Computed values

RPBE on r2SCAN geometries predicts that a Mg interstitial (Mg(i)) in tetragonal N3Ta4 in I4/mmm (vacancy-ordered rock-salt structure) (remark: not checked against measurements) has an E_sol(Mg) vs. bulk Mg of 7.69 eV.
HISS gives an As substitutional on Ga (As(Ga)) in zinc-blende gallium(III) phosphide (net spin 0 μB at charge +2 and 1 μB at charge +1) (remark: the same atoms are lower as another defect) an offset ΔQ of the potential energy curve minima for charge states +2 and +1 of 1.48 amu^½ Å and a maximum ionic displacement between the +2 and +1 charge states of 0.10 Å.